DFT results

| Compound | System | Method | Remark | Harmonic Gibbs free energy of adsorption at 10 Pa and 200 °C [eV] | Harmonic Gibbs free energy of adsorption at 10 Pa and 300 °C [eV] | Harmonic Gibbs free energy of adsorption at 10 Pa and 400 °C [eV] |
|---|---|---|---|---|---|---|
| AlH2(N(CH3)2) adsorbed on Al-terminated D023-ZrAl3(110) | - | r2SCAN+rVV10//rev-vdW-DF2 | the same calculation in rev-vdW-DF2 missed its lab check on binding energies | -1.38 | -1.10 | -0.82 |
| Ni(Me-amd)2 adsorbed on Ni/Si-terminated NiSi(010) (axes b < a < c) | Me-amd: N,N'-dimethylacetamidinate | r2SCAN+rVV10//rev-vdW-DF2 | the same calculation in rev-vdW-DF2 missed its lab check on binding energies; the surface itself rearranges; some starts fell apart, so it may be short-lived | -3.72 | -3.36 | -3.00 |
| AlH(N(CH3)2)2(ad) on the (110) face of RuAl ending in a mixed Al–Ru layer | - | optB88-vdW//rev-vdW-DF2 | the same calculation in rev-vdW-DF2 missed its lab check on binding energies | -1.93 | -1.62 | -1.31 |
| Ti(N(CH3)2)2Cl2 adsorbed on Si-terminated C49-TiSi2(021) (axes a < c < b) | - | optB88-vdW//rev-vdW-DF2 | the same calculation in rev-vdW-DF2 missed its lab check on binding energies; some starts fell apart, so it may be short-lived | 0.04 | 0.38 | 0.72 |
| Ru(dmpd)2 adsorbed on Ru(0001) | dmpd: 2,4-dimethylpentadienyl | optB88-vdW//rev-vdW-DF2 | the same calculation in rev-vdW-DF2 missed its lab check on binding energies | -0.18 | 0.10 | 0.38 |
| Al(C2H5)2F adsorbed on Al-terminated Ni2Al3(10-11) | - | RPBE//rev-vdW-DF2 | the same calculation in rev-vdW-DF2 missed its lab check on binding energies | 0.32 | 0.60 | 0.87 |
| O2 adsorbed on Al-terminated NiAl(100) | - | rev-vdW-DF2 | this method missed its lab check on binding energies; some starts fell apart, so it may be short-lived | -2.75 | -2.51 | -2.28 |
| CH3CH2NH2/CoSi2(110) with mixed Co/Si termination | - | optB88-vdW//rev-vdW-DF2 | the same calculation in rev-vdW-DF2 missed its lab check on binding energies | 0.01 | 0.27 | 0.52 |